DFT results

α-cristobalite SiO2(101) with 4.9 single silanols per nm², reaction O-H* + Ge(OEt)4 → O-Ge(OEt)3* + EtOH (first ligand exchange), 1.63 nm² cell / HSE06-D3(BJ)//r2SCAN+rVV10 (remark: not checked against measurements) / E(pre-reaction complex) − E(surface) − E(gas-phase reactant): -1.41 eV / ΔE from infinitely separated reactants to infinitely separated products: -0.99 eV / ΔE_rxn (separated reactants → separated products, best site found): -1.10 eV